Calculated properties

With Stillinger-Weber (force field), we obtain for the ordered Cd<sub>0.25</sub>Zn<sub>0.75</sub>S(0 1 0) surface (Amm2) (film 4.7 angstroms in thickness) a γ<sub>surf</sub> of 1.21 J/m^2.

Calculations on SnZnSSe (R3m) with rVV10 yield a hole effective mass m<sub>h</sub>* harmonically averaged over directions of 0.391 m0.

Calculations on the ordered AlP<sub>0.5</sub>As<sub>0.5</sub>(11-20) surface (R3m) (film 17.7 angstroms in thickness) with HSE yield an E<sub>vac</sub> − E<sub>CBM</sub> of 4.28 eV.

With r2SCAN+D4, we obtain for a (100)-oriented film of BaSi (~7 Å thick, outermost Ba replaced by Ca) a density of electronic states g(E) within roughly 0.2 eV on either side of the Fermi level of 0.635 states/eV per atom.

With r²SCAN, we obtain for Mg<sub>2</sub>Al<sub>5</sub> (I4/mmm) a density of electronic states g(E) within roughly 0.4 eV on either side of the Fermi level of 0.348 states/eV per atom.

With GGA-PBE, we obtain for the PdAg<sub>2</sub>ZnAl<sub>4</sub>(0 1 0) surface (Amm2) (film 7.4 angstroms in thickness) a vacuum work function of 4.11 eV.

With HSE06@PBE, we obtain for LaYH<sub>6</sub>O<sub>6</sub> (P-6) a theoretical VBM–CBM gap of 5.63 eV.

Calculations on Cd<sub>2</sub>Ag<sub>2</sub>AsPO<sub>8</sub> (Amm2) with GGA-PBEsol yield a hole effective mass m<sub>h</sub>* harmonically averaged over directions of 1.944 m0, a maximum phonon frequency at Γ (simulation cell) of 990.1 cm^-1 and an excess enthalpy over a mechanical mixture of Cmcm CdAgPO<sub>4</sub> and Cmcm CdAgAsO<sub>4</sub> of 4.955 meV per atom.

Calculations on the (110) surface of Pd (Fm-3m) (5.5 Å film) with LDA (VWN) (remark: doubtful: the average over energy may be far from the value at the Fermi level itself, and can even change the other way) yield a density of electronic states g(E) within roughly 0.2 eV on either side of the Fermi level of 2.285 states/eV per atom.

With r²SCAN, we obtain for the WZ AlAs(11-20) surface (film 10.0 angstroms in thickness) an E<sub>vac</sub> − E<sub>CBM</sub> of 3.84 eV. When AlAs (F-43m) is measured, the electron affinity is 3.5 eV (300 K).

Calculations on ordered Al<sub>0.5</sub>Ga<sub>1.5</sub>O<sub>3</sub> (Pm) with GGA-PBEsol yield an Al–neighbour distance averaged over the 5 closest atoms of 1.997 angstrom and a Ga–neighbour distance averaged over the 5 closest atoms of 1.950 angstrom.

With LDA, we obtain for a Sn-on-In substitution in CuPt-ordered In<sub>0.5</sub>Al<sub>0.5</sub>P (R3m) (sublattice concentration 1/7) a ΔE<sub>sub</sub> of 1.14 eV.

Calculations on PbZnTe<sub>2</sub> (P6<sub>3</sub>mc) with PET-OMat-S+D3(BJ) (machine-learned potential) yield a volume of 34.1 Å^3/atom.

With GGA-PBE, we obtain for the ordered WGe<sub>0.5</sub>Si<sub>1.5</sub>(0 1 0) surface (Amm2) (film 6.9 angstroms in thickness) a vacuum work function of 4.34 eV.

With GGA-PBE, we obtain for a neutral Pd-on-Ni antisite in PdNiSi2 (Pmc21) (32-atom cell) a density of electronic states g(E) within roughly 0.4 eV on either side of the Fermi level of 0.285 states/eV per atom.

With r²SCAN, we obtain for a Ni-on-Co substitution in CoTe<sub>2</sub> (Pnnm) (sublattice concentration 1/8) a ΔE<sub>sub</sub> of -0.16 eV.